A Pt_Ni center in CaF2-type NiSi2 was studied in DFT (PBEsol) (remark: not checked against measurements), where its isotropic principal value of the elastic dipole (positive if it expands the crystal) equals 9.1 eV.
Within r2SCAN on r2SCAN+rVV10 geometries, a surface O atom (bonded to H and Ga, and to Sn of the adsorbate; 1.1 Å below the adsorbate-free surface's top heavy atom) beside intact adsorbed Sn(NMe2)4 on amorphous InGaZnO4 with 6.9 OH per nm² (coverage 0.86 per nm²) (remark: one small patch, and a learned potential made the glass; the surface is metastable, as it has a lower form; at best metastable, as a reacted form is lower) is found to have a Bader charge of O (ground state) of -1.31 e and a Bader charge of O (with the core hole, counting its charge) of -1.02 e.
a rutile cell of 8 TiO2 formula units with 2 Ti replaced with Sr and 2 O atoms removed (lowest arrangement found, stress-free, space group P1, the ideal rutile cell's axes a ≤ b) was studied in PBEsol on r2SCAN+rVV10 geometries (remark: not checked against measurements; the rutile cell is probably only metastable; the rutile cell is partly reconstructed; functionals give different forms of the rutile cell), where its mean Born effective charge of O along a equals -2.26 e, its mean Born effective charge of O along b equals -2.51 e and its mean Born effective charge of O along c equals -2.61 e.
a single gas-phase pair of neutral He and Nb atoms (lowest electronic state found, relative to the separate atoms) was studied in scalar-relativistic ωB97M-V (remark: not checked against measurements), where its interaction energy (0.3 Å apart) equals 744.9 eV, its interaction energy (0.35 Å apart) equals 534.8 eV, its interaction energy (0.4 Å apart) equals 389.4 eV, its interaction energy (0.45 Å apart) equals 286.2 eV, its interaction energy (0.5 Å apart) equals 212.6 eV and its interaction energy (0.6 Å apart) equals 122.1 eV.
Triethylaluminium adsorbed on a full inhibitor layer of aniline (bound by aniline → C6H6N* + ½ H2; 1.9 per nm²), less one molecule per cell, on clean ruthenium (0001) surface (1.57 nm² cell) was studied in r2SCAN+rVV10, where its shortest distance from the molecule's Al to the surface's Ru equals 2.50 Å, its height of the precursor's Al above the undisturbed layer's top heavy atom equals -0.2 Å and its net Bader charge of the adsorbed molecule equals 0.44 e.
A Ni_Si center in c-Si (charge +1, spin 1/2, about C3v symmetry, nucleus: Si with 4 Si at 2.35 to 2.37 Å, 3.92 Å from the atom with the most spin, mean of 3 alike) was studied in r2SCAN on HSE06 geometries (remark: sensitive to the k-mesh; the isotropic part lacks core polarization), where its isotropic ²⁹Si hyperfine coupling a equals -21.1 MHz and its axial ²⁹Si hyperfine coupling b (A∥ = a + 2b) equals -4.92 MHz.
Within HSE06 on r2SCAN geometries, an O atom (bonded to 2 In and 2 Zn; 3.49 Å from the defect) at interstitial H (charge -1; as H on metal; nearest metals Zn at 1.6 Å, Zn at 1.8 Å, Zn at 2.3 Å, Zn at 3.1 Å and In at 3.3 Å) in amorphous In-Zn mixed oxide with a molar In-to-Zn ratio of 1:2 (remark: such values missed their lab check; a learned potential made the glass; usually not the lowest form at this charge; includes a lasting rearrangement of the glass) is found to have a quadrupole coupling C_Q of ¹⁷O of -2.60 MHz.
Within r2SCAN ΔSCF on r2SCAN+rVV10 geometries, an N atom (in H5N2, which has no bond to the surface; bonded to 2 H and N; donating an H bond to O) of reacted N2H4 (turned into H5N2 (with H from the slab, with no bond to the surface)) on TiN(111), with a full layer of O in the places of the next N, and H on one O in three (coverage 1.08 per nm²) (remark: its lab check passed, but had no case like this; an idealized termination; other products may be lower; the hole is probably overscreened in this small cell; a charge-transfer final state, so the main line may lie higher) is found to have a core-level N 1s binding energy (from the Fermi level, calibrated to one measured line) of 401.52 eV, a core-level N 1s binding-energy shift (relative to the substrate's own line) of 4.30 eV and a final-state (screening) part of the N 1s shift (relative to the substrate's own line) of 2.59 eV.
Within r2SCAN on HSE06 geometries, a vacancy of Ge next to a vacancy of Si in zinc-blende SiGe [F-43m] (an ordered alloy, charge -1, spin 1/2, about C1 symmetry, nucleus: Ge with 3 Si at 2.41 to 2.49 Å, 3.61 Å from the atom with the most spin) (remark: the ground state is unsure; sensitive to the k-mesh) is found to have a net spin on the atom (in its Voronoi cell) of 0.186 electrons.
Within rev-vdW-DF2, I in place of one Rh atom 3.7 Å below the Rh(100) surface (remark: this method missed its lab check on pure metals) is found to have a substitution energy (I taken from gaseous HI minus ½ H2, Rh returned to solid Rh) of 2.20 eV.
Within B2GP-PLYP-D3(BJ)//ωB97X-D3(BJ), the gas-phase dissociative ionization e⁻ + LaCl2(NMe2) → LaCl2⁺ + NMe2 + 2 e⁻ (remark: not checked against measurements) is found to have a thermochemical threshold energy at 0 K of 9.68 eV.
Slip by 1/6[11-2] on (111) in C [Fd-3m] (in the glide set, under 2% compressive biaxial strain in the plane) was studied in HSE06 on r2SCAN geometries (remark: not checked against measurements), where its unstable stacking fault energy (relaxed only along the normal) equals 6967 mJ/m² and its fault energy after the whole slip (relaxed only along the normal) equals 198 mJ/m².